First-principles data

## ZnCdGe2P4 [I-4], vanadium atom occupying a Zn lattice site
r²SCAN with HSE06 band edges results
remark: further charges may be stable
ZPL energy for electron capture by the +1 charge state: 0.96 eV
lattice relaxation energy for electron capture by the +1 charge state: 0.19 eV
mean phonon energy ħω for electron capture at q = +1: 26 meV
HR factor S, lower limit (e⁻ capture, charge state +1): 7.3
classical barrier for nonradiative electron capture in the +1 charge state: 0.81 eV
photoluminescence peak energy for radiative recombination of a conduction-band electron with the defect in charge state +1: 0.77 eV

## h-BN [P63/mmc], Be on B's site next to interstitial H
hybrid DFT (HSE06) results
E_b (positive if bound) for Fermi level at the valence band maximum: 1.17 eV
E_b (positive if bound) for Fermi level in the middle of the gap: 1.85 eV
E_b (positive if bound) for Fermi level at the conduction band minimum: -0.51 eV
E_b (positive if bound) for neutral defects: 4.78 eV

## příbramite (copper antimony diselenide), V(Cu)[0] defect, Cu-rich growth conditions
r²SCAN+rVV10 results
formation energy without structural relaxation: 0.44 eV

## alpha-germanium monotelluride, F(i) defect
r²SCAN+rVV10 with HSE06 band edges results
remark: further charges may be stable
(+1/-1) defect level above the top of the valence band: 0.01 eV
(+1/-1) defect level below the bottom of the conduction band: 0.72 eV

## monoclinic lanthanum dititanate, V(La) defect, Wyck. 2a, frac. coords. 0.23 0.59 0.4
hybrid DFT (HSE06) results
remark: further charges may be stable
(-1/-3) defect level above the top of the valence band: 1.33 eV
(-1/-3) defect level below the bottom of the conduction band: 3.23 eV

## Cd2GeP4 [Pnma], O(P) defect, growth environment most conducive to this defect, lattice site 4c (0.1, 0.25, 0.96)
r²SCAN with HSE06 band edges results
formation energy with the Fermi level at midgap: 1.85 eV

## copper tantalum niobium selenide (Cu6TaNbSe8) [F-43m], Ti(Nb) defect, defect formation energy minimized over growth conditions
r²SCAN with HSE06 band edges results
remark: further charges may be stable
defect formation energy at the valence band maximum (q = -1): 0.76 eV

## Ca3BN3 [P4/mmm], N(B) defect
r²SCAN with HSE06 band edges results
remark: further charges may be stable
(0/-1) defect level above the top of the valence band: 1.08 eV
(0/-1) defect level below the bottom of the conduction band: 0.24 eV

## Mg4Ni [I4/m], (310) surface, ending in Mg over Mg and Ni
DFT (r2SCAN) results
surface formation energy: 0.9 J/m²

## magnesium mercury cadmium selenide (MgHgCd2Se4) [I-42m], (101) slab, a half-occupied layer of Hg termination above Se
r²SCAN+rVV10 results
filled surface-state position with respect to the VB maximum: 0.76 eV
mean in-plane tensile surface stress: 0.1 N/m

## sodium yttrium ruthenium hydride (NaYRuH6) [F-43m], Na(i) defect, defect formation energy minimized over growth conditions
r²SCAN with HSE06 band edges results
defect formation energy at the valence band maximum (q = +1): -1.53 eV
defect formation energy at the valence band maximum (q = 0): 2.35 eV

## ordered Cd0.25Zn0.75Se [P-43m], Li(Cd) defect
r²SCAN with HSE06 band edges results
remark: further charges may be stable
(0/-1) defect level above the top of the valence band: 0.16 eV
(0/-1) defect level below the bottom of the conduction band: 1.94 eV

## Cd3ZnTe4 [I-42m], interstitial Te
hybrid DFT (HSE06) results
(+1/0) defect level above the top of the valence band: 0.33 eV
(+1/0) defect level below the bottom of the conduction band: 1.38 eV

## CdAlAsSe [R3m], Dy on Cd's site
r²SCAN+rVV10 with HSE06 band edges results
remark: 4f levels left out
(+1/0) defect level above the top of the valence band: 1.99 eV
(+1/0) defect level below the bottom of the conduction band: 0.02 eV

## YHf2Sn [Cmcm], (010) surface, ending in Y over Sn
DFT (r2SCAN) results
surface formation energy: 0.8 J/m²

## potassium aluminum arsenide (K3Al2As3) [P21/m], Se(As) defect, Wyckoff 2e, fractional coordinates (0.67, 0.25, 0.26), defect formation energy minimized over allowed chemical potentials
r²SCAN+rVV10 with HSE06 band edges results
formation energy with the Fermi level at midgap: 0.48 eV

## BaZn2P2O8 [P21/c], Zn(i) defect
hybrid DFT (HSE06) results
remark: further charges may be stable
(+2/0) defect level above the top of the valence band: 3.49 eV
(+2/0) defect level below the bottom of the conduction band: 2.62 eV

## ordered Mg0.25Cd0.75O [Pmmm], vanadium atom occupying a Mg lattice site
r²SCAN with HSE06 band edges results
remark: further charges may be stable; Its formation energy is below zero at every Fermi level, so either the crystal takes up this defect in bulk, or a competing phase that would limit it isn't listed
(+3/+2) defect level above the top of the valence band: 0.84 eV
(+3/+2) defect level below the bottom of the conduction band: 0.45 eV

## rhombohedral AlBiO3 [R3c], H(i) defect
r²SCAN with HSE06 band edges results
(+1/-1) defect level above the top of the valence band: 3.83 eV
(+1/-1) defect level below the bottom of the conduction band: 0.31 eV

## bismuth tin selenide (BiSn3Se6) [P21/m], (001) slab, Se termination above Bi
r²SCAN+rVV10 results
mean in-plane tensile surface stress: 0.1 N/m

## yttrium copper antimonide (Y3Cu3Sb4) [I-43d], C(Sb) defect, defect formation energy minimized over growth conditions
r²SCAN with HSE06 band edges results
formation energy with the Fermi level at midgap: 4.48 eV

## strontium gallium tantalum oxide (SrGaTaO5) [C2/c]
r²SCAN with HSE06 band edges results
p-type pinning level above the valence band edge: 1.75 eV
n-type doping limit below the CBM: 0.81 eV

## B31 rhodium germanide, (001) slab, Ge termination above Rh
DFT (r2SCAN) results
surface formation energy: 1.7 J/m²

## sillimanite (Al2SiO5), Mg(Al) defect, Wyckoff position 4a at (0, 0, 0), chemical potentials most favourable to the defect
r²SCAN with HSE06 band edges results
remark: further charges may be stable
formation energy with the Fermi level at midgap: -0.01 eV